{"compound": "N vacancy with added H near the interface of Si₃N₄ on the polar faces of Al₀.₂₅Ga₀.₇₅N", "system": "Al₀.₂₅Ga₀.₇₅N(0001̄)/a-Si₃N₄, N face, interface 2, distance 1.4 Å into a-Si₃N₄", "method": "HSE06", "remark": "one site in one model; the passivant doesn't stay bonded at the defect; its depth differs with its charge", "net spin moment (charge state +2) [μB]": 0.00, "length of the H atom's shortest bond, to N (charge state +2) [Å]": 1.025, "intrinsic atomic orbital (IAO) charge of the H atom (charge state +2) [e]": 0.31}
{"compound": "one He atom on free-standing graphene with a trivacancy", "system": "noncovalently adsorbed", "method": "RPBE-D3(0) on r²SCAN+rVV10 geometries", "net spin moment [μB]": 1}
{"compound": "Zn-site Sn near the a-Al₂O₃/a-InGaZn₄O₇ interface", "system": "z = 7.0 Å into a-InGaZn₄O₇ (z = 0 at interface 2), bonding neighbors: 4 O", "method": "HSE06", "remark": "one site in one model", "net spin moment (charge state +2) [μB]": 0.00, "length of the Sn atom's shortest bond, to O (charge state +2) [Å]": 1.961, "intrinsic atomic orbital (IAO) charge of the Sn atom (charge state +2) [e]": 1.64}
{"compound": "an N vacancy with added F near the interface of Si3N4 on the polar faces of GaN", "system": "3.4 Å into the amorphous Si3N4 from interface 1, the Ga face, (0001), of GaN against Si3N4", "method": "HSE06", "remark": "one site in one model", "net spin moment (charge state +2) [μB]": 0.00, "length of the F atom's shortest bond, to Si (charge state +2) [Å]": 1.761, "intrinsic atomic orbital (IAO) charge of the F atom (charge state +2) [e]": -0.43}
{"compound": "Sb on Si's site with added H near the interface of nitrided SiO2 on the polar faces of 4H-SiC", "system": "3.1 Å into the 4H-SiC from interface 1, the Si face, (0001), of 4H-SiC against nitrided SiO2", "method": "HSE06", "remark": "one site in one model; its depth differs with its charge", "net spin moment (charge state +2) [μB]": 0.00}
{"compound": "interstitial H near the interface of amorphous Al2O3 on SnO(001)", "system": "0.0 Å into SnO from interface 1, bonded to 1 O in charge state +1 and to 1 Sn in charge state -1", "method": "HSE06+D3(BJ)", "remark": "one site in one model; its depth differs with its charge", "net spin moment (charge state +1) [μB]": 0.00, "length of the H atom's shortest bond, to O (charge state +1) [Å]": 0.975, "intrinsic atomic orbital (IAO) charge of the H atom (charge state +1) [e]": 0.42}
{"compound": "an As vacancy with added H near the interface of Al2O3 on As-terminated In0.5Ga0.5As(001)", "system": "1.1 Å into the In0.5Ga0.5As from interface 1, the upper As-terminated (001) face of In0.5Ga0.5As against Al2O3", "method": "HSE06", "remark": "one site in one model", "net spin moment (charge state +1) [μB]": 1, "length of the H atom's shortest bond, to Ga (charge state +1) [Å]": 1.606, "intrinsic atomic orbital (IAO) charge of the H atom (charge state +1) [e]": -0.12, "largest Hirshfeld spin of one atom, on In (charge state +1) [μB]": 0.35}
{"compound": "one Cl atom on free-standing single-layer 1H-MoS₂ with an opposite-face S divacancy of minimal separation", "system": "in the landing configuration", "method": "rev-vdW-DF2 on r²SCAN+rVV10 geometries", "net spin moment [μB]": 1}
{"compound": "oxygen vacancy near the a-La₂O₃/a-SiO₂ interface", "system": "z = 6.0 Å into a-SiO₂ (z = 0 at interface 1), bonding neighbors: 2 Si", "method": "HSE06", "remark": "one site in one model", "net spin moment (charge state 0) [μB]": 0.00, "shortest distance across the vacancy, Si-Si (charge state 0) [Å]": 2.43}
{"compound": "Si vacancy near the interface of nitrided SiO2 on Si(110)", "system": "Δz = 2.7 Å into Si from interface 1, site with coordination 4 (all Si)", "method": "HSE06", "remark": "one site in one model", "net spin moment (charge state -2) [μB]": 0.00, "shortest distance across the vacancy, Si-Si (charge state -2) [Å]": 2.53}
{"compound": "SiO₂-covered Si(110) capped with HfO₂", "system": "Si dangling bond (backed by three Si, a centre of the Pb family) with added H near the interface, depth 0.6 Å in the Si, lower (110) face against SiO₂, interface 4", "method": "HSE06", "remark": "one site in one model", "net spin moment (charge state 0) [μB]": 0.00}
{"compound": "Ge dangling bond (backed by two Ge and one Si) with P in place of the Ge near the interface of SiO2 on relaxed Si0.25Ge0.75(001)", "system": "at a depth of 0.5 Å in the Si₀.₂₅Ge₀.₇₅ from interface 2", "method": "HSE06", "remark": "one site in one model", "net spin moment (charge state 0) [μB]": 0.00, "length of the P atom's shortest bond, to Si (charge state 0) [Å]": 2.241, "intrinsic atomic orbital (IAO) charge of the P atom (charge state 0) [e]": -0.24}
{"compound": "phosphorus on the indium site near the Al₂O₃/InP(001) interface (In-terminated InP)", "system": "distance into InP from interface 1 of 0.4 Å, interface 1 being the upper (001) face of InP with cation termination, against Al₂O₃, neighbours 3 O + 2 P", "method": "HSE06", "remark": "one site in one model", "net spin moment (charge state +2) [μB]": 0.00, "length of the P atom's shortest bond, to O (charge state +2) [Å]": 1.497, "intrinsic atomic orbital (IAO) charge of the P atom (charge state +2) [e]": 1.83}
{"compound": "Si dangling bond (backed by two N and one O) with added O near the interface of Si4O5N2 on Si(001)", "system": "in the amorphous Si₄O₅N₂, 4.1 Å away from interface 1", "method": "HSE06", "remark": "one site in one model; the passivant also bonds to other atoms; its rebonding leaves an atom further out short of a bond", "net spin moment (charge state -1) [μB]": 0.00, "length of the O atom's shortest bond, to Si (charge state -1) [Å]": 1.642, "intrinsic atomic orbital (IAO) charge of the O atom (charge state -1) [e]": -0.93}
{"compound": "interstitial C atom close to the interface between Al₂O₃ and 4H-SiC(0001)", "system": "4.0 Å from interface 2 on the amorphous Al₂O₃ side, C face (0001̄) of 4H-SiC, q = +2: 1 Al + 2 O bonds, q = -4: 5 Al bonds", "method": "HSE06", "remark": "one site in one model", "net spin moment (charge state +1) [μB]": 1, "length of the C atom's shortest bond, to O (charge state +1) [Å]": 1.349, "intrinsic atomic orbital (IAO) charge of the C atom (charge state +1) [e]": -0.03, "largest Hirshfeld spin of one atom, on C (charge state +1) [μB]": 0.43}
{"compound": "H_i near the HfO₂/InAs(001) interface with In termination", "system": "7.1 Å into the InAs from interface 2, the lower cation-terminated (001) face of InAs against HfO2, bonded to 1 As at charge +1, bonded to 1 In at charge -1", "method": "HSE06", "remark": "one site in one model", "net spin moment (charge state 0) [μB]": 1, "length of the H atom's shortest bond, to As (charge state 0) [Å]": 1.561, "intrinsic atomic orbital (IAO) charge of the H atom (charge state 0) [e]": -0.02, "largest Hirshfeld spin of one atom, on In (charge state 0) [μB]": 0.31}
{"compound": "a Ge dangling bond (backed by two Ge and one O) with added Cl near the interface of GeO2 on Ge(001)", "system": "0.8 Å into the Ge from interface 1", "method": "HSE06", "remark": "one site in one model", "net spin moment (charge state 0) [μB]": 0.00, "length of the Cl atom's shortest bond, to Ge (charge state 0) [Å]": 2.145, "intrinsic atomic orbital (IAO) charge of the Cl atom (charge state 0) [e]": -0.22}
{"compound": "nitrogen on the oxygen site near the interface of SiO₂ on polar-face Al₀.₂₅Ga₀.₇₅N", "system": "1.1 Å into amorphous SiO₂ from interface 1 (metal-polar Al₀.₂₅Ga₀.₇₅N(0001)/SiO₂), site bonded to 1 Al and 1 Si", "method": "HSE06", "remark": "one site in one model", "net spin moment (charge state +3) [μB]": 0.00, "length of the N atom's shortest bond, to O (charge state +3) [Å]": 1.207, "intrinsic atomic orbital (IAO) charge of the N atom (charge state +3) [e]": -0.10}
{"compound": "C_O with added H near the a-HfO₂/a-In₃GaZn₂O₈ interface", "system": "in the amorphous In₃GaZn₂O₈, 2.5 Å away from interface 1", "method": "HSE06", "remark": "one site in one model; the passivant doesn't stay bonded at the defect; its depth differs with its charge", "net spin moment (charge state +4) [μB]": 1, "largest Hirshfeld spin of one atom, on In (charge state +4) [μB]": 0.23}
{"compound": "one Se atom on freestanding graphene bearing a divacancy whose 4 pore-rim carbon atoms have been exchanged for N", "system": "in the landing configuration", "method": "RPBE-D3(0) on r²SCAN+rVV10 geometries", "remark": "the spin state depends on the k-mesh", "net spin moment [μB]": 0.79}
{"compound": "missing As atom near the Al₂O₃/GaAs(001) interface, As-terminated on the GaAs side", "system": "9.4 Å into the GaAs from interface 1, the upper As-terminated (001) face of GaAs against Al2O3, at a site bonded to 4 Ga", "method": "HSE06", "remark": "one site in one model", "net spin moment (charge state +1) [μB]": 0.00, "shortest distance across the vacancy, Ga-Ga (charge state +1) [Å]": 2.92}
{"compound": "Sb substituting for S in free-standing monolayer 1T-ZrS₂", "method": "HSE06", "remark": "such sites, shapes and spins missed their lab check", "net spin moment (charge 0) [μB]": 1, "distance from the Sb atom to its nearest neighbour, Zr (charge 0) [Å]": 2.97, "Bader charge of the Sb atom (charge 0) [e]": -0.59, "net spin moment (charge -1) [μB]": 0.0, "distance from the Sb atom to its nearest neighbour, Zr (charge -1) [Å]": 2.86, "Bader charge of the Sb atom (charge -1) [e]": -0.93}
{"compound": "(V_O + N) near the interface of β-Ga₂O₃(2̄01) with overlying amorphous Al₂O₃", "system": "in the amorphous Al₂O₃, 0.7 Å away from interface 2", "method": "HSE06", "remark": "one site in one model", "net spin moment (charge state +2) [μB]": 1, "length of the N atom's shortest bond, to O (charge state +2) [Å]": 1.383, "intrinsic atomic orbital (IAO) charge of the N atom (charge state +2) [e]": -0.32, "largest Hirshfeld spin of one atom, on N (charge state +2) [μB]": 0.61}
{"compound": "a Si dangling bond (backed by two Si and one O) with added F near the interface of Hf0.5Zr0.5O2/SiO2 on Si(001)", "system": "0.5 Å into the Si from interface 4, the lower (001) face of Si against SiO2", "method": "HSE06", "remark": "one site in one model", "net spin moment (charge state 0) [μB]": 0.00, "length of the F atom's shortest bond, to Si (charge state 0) [Å]": 1.597, "intrinsic atomic orbital (IAO) charge of the F atom (charge state 0) [e]": -0.54}
{"compound": "P on Se's site in free-standing monolayer WSe2 (2H) under 2% biaxial compression", "method": "HSE06", "remark": "such sites, shapes and spins missed their lab check", "net spin moment (charge 0) [μB]": 1, "distance from the P atom to its nearest neighbour, W (charge 0) [Å]": 2.42, "Bader charge of the P atom (charge 0) [e]": -0.59, "net spin moment (charge -1) [μB]": 0.0, "distance from the P atom to its nearest neighbour, W (charge -1) [Å]": 2.43, "Bader charge of the P atom (charge -1) [e]": -0.61}
{"compound": "oxygen vacancy with incorporated hydrogen near the interface between amorphous ZrO₂ and the amorphous Al₂O₃ beneath it", "system": "in the amorphous ZrO₂, 1.8 Å away from interface 1", "method": "HSE06", "remark": "one site in one model; the passivant doesn't stay bonded at the defect; its depth differs with its charge", "net spin moment (charge state +3) [μB]": 0.00, "length of the H atom's shortest bond, to O (charge state +3) [Å]": 0.997, "intrinsic atomic orbital (IAO) charge of the H atom (charge state +3) [e]": 0.36}
{"compound": "S on N's site with added H near the interface of Al2O3 on GaN(0001)", "system": "4.1 Å into the GaN from interface 1, the Ga face, (0001), of GaN against Al2O3", "method": "HSE06", "remark": "one site in one model", "net spin moment (charge state 0) [μB]": 0.00}
{"compound": "O vacancy–H complex near the amorphous Al₂O₃/bixbyite In₂O₃(001) interface", "system": "in the amorphous Al₂O₃, 0.0 Å away from interface 2", "method": "HSE06", "remark": "one site in one model; the passivant doesn't stay bonded at the defect", "net spin moment (charge state +3) [μB]": 0.00, "length of the H atom's shortest bond, to O (charge state +3) [Å]": 0.982, "intrinsic atomic orbital (IAO) charge of the H atom (charge state +3) [e]": 0.39}
{"compound": "interstitially incorporated Sn in amorphous Si₂N₂O", "system": "charge: 0, configurational average over supercells", "method": "r²SCAN", "remark": "a learned potential made the glass; the guest binds to a flaw of the glass in some cells", "net spin moment (at the start of migration) [μB]": 0.0, "distance from Sn to its nearest atom (at the start of migration) [Å]": 2.18, "strain energy of the glass (at the start of migration) [eV]": 4.15}
{"compound": "C on O's site with added H near the interface of amorphous SiO2 on amorphous InGaZnO4", "system": "2.5 Å into the amorphous InGaZnO4 from interface 2", "method": "HSE06", "remark": "one site in one model; the passivant doesn't stay bonded at the defect", "net spin moment (charge state +6) [μB]": 1, "largest Hirshfeld spin of one atom, on In (charge state +6) [μB]": 0.40}
{"compound": "one Br atom on free-standing graphene bearing a 21.8° tilt boundary built from pentagons and heptagons", "system": "in the landing configuration", "method": "HSE06-D3(BJ) on r²SCAN+rVV10 geometries", "remark": "the spin state depends on the k-mesh", "net spin moment [μB]": 1}
{"compound": "O vacancy near the interface of m-ZrO₂(001) on a-SiO₂", "system": "interface 2 + 5.9 Å into m-ZrO₂, 3 zirconium neighbours", "method": "HSE06", "remark": "one site in one model", "net spin moment (charge state -2) [μB]": 0.00, "shortest distance across the vacancy, Zr-Zr (charge state -2) [Å]": 3.07}